[DFT-HSE06] BaLaAgS3 (Pnma): theoretical VBM–CBM gap = 2.39 eV
[r²SCAN shifted to the HSE06 gap] CaIrF6 (C2/m): theoretical absorption onset energy minus bandgap = 0.04 eV, photon energy hν at the 10 per micron onset of direct absorption = 3.37 eV, optical absorption coefficient for vertical transitions at a wavelength of 589 nm = 0.00 per μm, η_max of an ideal 0.5 μm thick solar cell (direct transitions only) = 6.6 %
[r²SCAN+rVV10] PbHgNpBr6 (P-31c): electron mass m* in the basal (ab) plane = 43 m_e
[DFT-r2SCAN] CaNiC2 (Amm2): interband transition threshold = 0.87 eV, solar absorptance of an opaque sample = 62 %, daylight transmittance of a 10 nm film = 34 %, energy width ΔE of the hyperbolic window = 0.00 eV, average interband ε₂ between 800 and 2500 nm = 3.1
[r²SCAN+rVV10] Na3Ba2PaTe6 (C2/m): avg. Bader charge (Na) = 0.86 e, avg. Bader charge (Ba) = 1.39 e, avg. Bader charge (Pa) = 1.96 e, avg. Bader charge (Te) = -1.22 e
[r²SCAN shifted to the HSE06 gap] Cu2WO5 (C2/m): refractive index (589 nm, 3° from c) = 2.07, nb(589 nm) = 2.13, refractive index at 589 nm for light polarized almost perpendicular to the bc plane = 2.14
[r²SCAN+SOC] RTP (RbTiO(PO4)): energy separation of the spin-split valence bands = 0.00 meV, energy separation of the spin-split conduction bands = 0.00 meV
[r²SCAN+rVV10 shifted to the HSE06 gap] RbLiCl2 (Cmcm): refractive index n along [100] at λ = 589 nm = 1.60, nb(589 nm) = 1.61, refractive index along the c axis at 589 nm = 1.60